Sc₈CTe₄S₃ in No. 166 | DFT-r2SCAN | density of states at the Fermi level with spin-orbit coupling 0.37 per eV per atom
Zn₃Ir₃Mg₂ in No. 38 | DFT-r2SCAN | unscreened Drude plasma frequency ħω_p 3.84 eV | lowest unscreened intraband plasma energy over electric-field directions 3.17 eV | energy of the lowest plasmon mode 15.27 eV | LSPR quality factor −ε′/ε″ (λ = 633 nm) 0.36 | percentage of solar radiation absorbed by an opaque slab 41 % | T_lum (film thickness 10 nm) 33 %
La2Au2SnGe in P3m1 | DFT-r2SCAN | Im ε_inter at ħω = 0.5 eV 4.6 | Im ε_inter at ħω = 0.75 eV 9.5 | Im ε_inter at ħω = 1 eV 16 | Im ε_inter at ħω = 1.25 eV 43 | Im ε_inter at ħω = 1.5 eV 50 | Im ε_inter at ħω = 2 eV 17
InCuSc in No. 187 | DFT-r2SCAN | In 5p PDOS per atom integrated over occupied states 2.8 | occupied In 5p band center relative to the Fermi level -2.56 eV
Au₈Mg₂Sc in No. 12 | DFT-r2SCAN | Sc 3d partial density of states at the Fermi level per eV per Sc atom 0.58 | Au 5d partial density of states at the Fermi level per eV per Au atom 0.061
WSb₂O₆ in No. 4 | DFT-r2SCAN | effective hole mass 12° away from the [101̄] direction 0.57 m0 | mh* (∥ b) 4.3 m0 | effective hole mass 16° away from the [101] direction 7.0 m0
C₁₀H₂₈Cl₄P₄Si in No. 2 | r2SCAN+rVV10 | second-order elastic constant C44 3.9 GPa | second-order elastic constant C55 9.6 GPa | second-order elastic constant C66 6.5 GPa | second-order elastic constant C14 -1.3 GPa | second-order elastic constant C15 -0.8 GPa | second-order elastic constant C16 1.2 GPa
BaGeO3 in P-62m | DFT-r2SCAN | modulus of rigidity 26.4 GPa | E 68.7 GPa | Poisson's ratio ν 0.30 | crystallographic density Dx 4.76 g/cm^3 | bulk modulus of elasticity 51.4 GPa | universal anisotropy index A^U 1.1; vs lab value: BaGeO3 (hexagonal): density = 4.73 g/cm³
ScLiRb₂Cl₆ in No. 225 | r2SCAN+rVV10 shifted to the HSE06 gap | static index of refraction (electronic only) 1.73 | electronic dielectric constant 2.99 | 589 nm refractive index 1.76 | Abbe number 37 | direct absorption edge (α = 1 μm⁻¹) 5.46 eV | calculated absorption onset relative to the band gap 0.11 eV
C₇H₁₃Cl₂Mo₂NO₆ in No. 2 | r2SCAN+rVV10 | N 2p PDOS per atom integrated over occupied states 2.8 | occupied N 2p band centre relative to the VBM -6.66 eV | H 1s PDOS per atom integrated over occupied states 0.6 | occupied H 1s band centre relative to the VBM -5.98 eV | Mo 4d PDOS per atom integrated over occupied states 3.7 | occupied Mo 4d band centre relative to the VBM -4.24 eV
K3Y2ScS6 in C2/m | r2SCAN+rVV10 | formation enthalpy -2.15 eV/atom
In₂ZnCl₈ in No. 12 | r2SCAN+rVV10 shifted to the HSE06 gap | static index of refraction (electronic only) 1.84 | electronic dielectric constant 3.38 | 589 nm refractive index 1.87 | Δn(λ → ∞) 0.045 | birefringence at 589 nm 0.050 | Abbe number 36
Bi₂GaAu₇ in No. 115 | DFT-r2SCAN | Au 5d PDOS per atom integrated over occupied states 9.7 | occupied Au 5d band center relative to the Fermi level -4.51 eV | Ga 4s PDOS per atom integrated over occupied states 1.5 | occupied Ga 4s band center relative to the Fermi level -6.34 eV | Ga 4p PDOS per atom integrated over occupied states 2.2 | occupied Ga 4p band center relative to the Fermi level -4.01 eV
HgPdS2 in C2/c | r2SCAN+rVV10 | Hg 5d PDOS per atom integrated over occupied states 9.9 | occupied Hg 5d band centre relative to the VBM -6.57 eV | Pd 4d PDOS per atom integrated over occupied states 8.9 | occupied Pd 4d band centre relative to the VBM -2.17 eV | S 3p PDOS per atom integrated over occupied states 4.6 | occupied S 3p band centre relative to the VBM -2.70 eV
LaNiRu in Imma | DFT-r2SCAN | formation enthalpy -0.24 eV/atom
NaCoS₂O₈ in No. 12 | r2SCAN+U shifted to the HSE06 gap | static index of refraction (electronic only) 1.86 | electronic dielectric constant 3.45 | 589 nm refractive index 2.07 | Δn(λ → ∞) 0.078 | birefringence at 589 nm 0.212 | direct absorption edge (α = 1 μm⁻¹) 2.38 eV
AuPtSc₂ in No. 123 | DFT-r2SCAN | DOS at the Fermi level 0.59 per eV per atom
Ga₂Ag₂Ba in No. 139 | DFT-r2SCAN | Im ε_inter at ħω = 0.5 eV 42 | Im ε_inter at ħω = 0.75 eV 28 | Im ε_inter at ħω = 1 eV 31 | Im ε_inter at ħω = 1.25 eV 27 | Im ε_inter at ħω = 1.5 eV 24 | Im ε_inter at ħω = 2 eV 14
Ga₂Mg₃Ca₂ in No. 12 | DFT-r2SCAN | Im ε_inter at ħω = 3 eV 7.1 | Im ε_inter at ħω = 5 eV 3.7
Ir₂PrGe₂ in No. 129 | DFT-r2SCAN | modulus of rigidity 59.1 GPa | E 159 GPa | Poisson's ratio ν 0.34 | crystallographic density Dx 12.1 g/cm^3 | bulk modulus of elasticity 167 GPa | universal anisotropy index A^U 0.08
La6Ge3Se14 in P3 | r2SCAN+rVV10 | shortest Ge–Se bond length 2.32 Å | shortest La–Se bond length 3.01 Å
ZnAgBa₂N in No. 11 | r2SCAN+rVV10 | incompressibility 31 GPa
Ag₂CoY₈ in No. 8 | DFT-r2SCAN | volume magnetization μ0M 0.030 T | spin polarization P at the Fermi energy -4 %
Cs₃OCl in No. 62 | r2SCAN+rVV10 | mh* (∥ b) 4.1 m0 | hole effective mass along [001] 36 m0